Sn4As3 in R-3m, r2SCAN lattice parameters and atomic positions; r2SCAN meta-GGA (remark: without dispersion, so weakly bound layers or chains may lie too far apart); ballistic conductance per area (across the (0001) plane): 0.296 ×10¹⁵ S/m²; ballistic conductance per area (across the (10-10) plane): 0.428 ×10¹⁵ S/m²; ballistic conductance per area (across the (11-20) plane): 0.436 ×10¹⁵ S/m²; ballistic conductance per area (across the (10-11) plane): 0.424 ×10¹⁵ S/m²
amorphous HfO2 with 6.7 OH per nm², after replacing 6.7 OH per nm² by F, 1.20 nm² cell; r²SCAN+rVV10 (remark: a rebuilt layer, which a real surface needn't reach; from a provisional projection; one patch of a glass that a learned potential made); mean ICOHP of the intact back bonds to O before the modification (surface Hf bonded to 1 F of the added atoms): -4.37 eV; mean ICOHP of the intact back bonds to O after the modification (surface Hf bonded to 1 F of the added atoms): -4.51 eV
dried amorphous SiO2, with strained, exposed Si and 1.4 free OH per nm², tricarbonyl(trimethylenemethane)ruthenium adsorbed on a full inhibitor layer of aniline (bound by aniline → C6H6N* + H*; 1.4 per nm²), 1.45 nm² cell; ωB97M-V//r²SCAN+rVV10 (remark: not checked against measurements; one patch of a glass that a learned potential made; the slab has a lower form); molecular adsorption energy (negative if bound): -0.71 eV
bare W(110), reaction Hf(NEtMe)4 → C12H31HfN4* + H* (by C-H scission; Hf(NEtMe)4 = tetrakis(ethylmethylamido)hafnium) at a full inhibitor layer of trimethoxy(propyl)silane (bound by Si(nPr)(OMe)3 → SiC5H13O2* + CH2O* + ½ H2; 2.0 per nm²), 1.48 nm² cell, gas at 10 Pa; transition-state theory on r²SCAN+rVV10 (remark: not checked against measurements; an unconfirmed saddle; the inhibitors move aside, over an unknown barrier; with estimated vibrations); Arrhenius activation energy of the reaction from the adsorbed state (250 °C): 1.40 eV; log10 of the prefactor of the reaction from the adsorbed state in s⁻¹ (250 °C): 9.4; log10 of the rate constant of the reaction from the adsorbed state in s⁻¹ (250 °C): -4.1; log10 of the reaction probability per collision (250 °C): -16.1
Sn-alloyed anatase TiO2 with 1 Sn on the Ti sublattice per 16 formula units, stress-free, space group P-4m2, the ideal anatase cell's axes a ≤ b, single domain at 0 K and fixed strain; r²SCAN+rVV10 with PBEsol's Born charges and ε∞ (remark: this method missed its lab check); permittivity between fields of ±1 MV/cm (along b): 55.7; polarization induced by 1 MV/cm (along b): 4.84 μC/cm²; energy density stored at 1 MV/cm (along b): 2.43 J/cm³
regular Sn-Al bond with added H near the interface of amorphous Al2O3 on SnO(001), d_int = 0.7 Å (in SnO, from interface #1); HSE06+D3(BJ) (remark: one site in one model; the passivant doesn't stay bonded at the defect; the defect moves or rebonds away from this site; not checked against measurements); binding energy (positive if bound) relative to a free H atom (Fermi level at the VBM of SnO): 2.29 eV; binding energy (positive if bound) relative to a free H atom (Fermi level at mid-gap of SnO): 2.17 eV; binding energy (positive if bound) relative to a free H atom (Fermi level at the CBM of SnO): 2.05 eV
amorphous indium gallium zinc oxide with an atomic ratio of In:Ga:Zn = 2:1:2, In atom (neighbours O at 2.01, 2.06, 2.16 and 2.22 Å; nearest metal Zn at 3.02 Å; 2.54 Å from the defect) at an O vacancy (charge +2; the missing O was bonded to 3 In; nearest metals In at 2.5 Å, In at 2.5 Å, In at 2.5 Å, In at 3.3 Å and Zn at 3.4 Å); LAK on r²SCAN geometries (remark: such values missed their lab check, which had only other elements; a learned potential made the glass; includes a lasting rearrangement of the glass); quadrupole coupling C_Q of ¹¹⁵In: 623 MHz; field-gradient asymmetry η: 0.60
amorphous InGaZnO4, Ga atom (bonded to 4 O; 3.99 Å from the defect) at an O vacancy (charge +2; the missing O was bonded to 2 In and 1 Ga; nearest metals In at 2.3 Å, Ga at 2.9 Å, In at 3.0 Å, Ga at 3.7 Å and Ga at 3.8 Å); HSE06 on r²SCAN geometries (remark: such values missed their lab check; a learned potential made the glass); quadrupole coupling C_Q of ⁷¹Ga: -16.3 MHz
amorphous indium gallium zinc oxide with an atomic ratio of In:Ga:Zn = 2:1:1, H atom (neighbours Zn at 1.69 Å (which has 4 O), In at 2.07 Å (5 O); nearest O at 2.32 and 2.45 Å) at interstitial H (charge 0; as H on metal; nearest metals Zn at 1.7 Å, In at 2.1 Å, Zn at 2.6 Å, In at 2.8 Å and In at 3.0 Å); HSE06 on r²SCAN geometries (remark: a learned potential made the glass; the structure isn't a minimum in HSE06; this form is never the stable one in HSE06); isotropic ¹H hyperfine coupling: 676 MHz; principal ¹H hyperfine value (smallest in size): 673 MHz; principal ¹H hyperfine value (middle in size): 676 MHz; principal ¹H hyperfine value (largest in size): 681 MHz
reaction [CrF2(H2O)4]⁺ + F⁻ ⇌ [CrF3(H2O)3] + H2O in aqueous solution; PBE0-D3(BJ)/SMD//B3LYP-D4 with no outer waters (remark: the same calculation in ωB97M-V/SMD missed its lab check; the method's mean absolute error on like measurements is 8.8 log units; a structure keeps a stray imaginary mode); log10 of the binding constant at 25 °C: 17.1
HCO* → CH* + O* on Rh(111) with 7.9 × 10¹⁴ O atoms/cm² present beforehand, 1.01 nm² of surface per periodic cell; harmonic transition-state theory on optB88-vdW//rev-vdW-DF2 (remark: the same calculation in rev-vdW-DF2 missed its lab check on clean surfaces' barriers; the layer rearranges into a higher form than its reference, and a lower one may exist; the search may have missed a lower arrangement of the layer); log10 of the forward rate constant in s⁻¹ (200 °C): -8.0; log10 of the forward rate constant in s⁻¹ (300 °C): -4.4; log10 of the forward rate constant in s⁻¹ (400 °C): -1.9; log10 of the backward rate constant in s⁻¹ (300 °C, per site at unit coverages): 2.4
polar orthorhombic (Pca21) ZrO2 with Ce on 12.5% of the cation sites, (111) film at +2% biaxial strain, one quasi-random Zr28Ce4O64 cell, single domain, axis 1 the long one and 3 along the polarization as counted from fluorite; r²SCAN+rVV10 (remark: not checked against measurements); piezoelectric constant d33,f of a clamped film (along its normal): -0.86 pm/V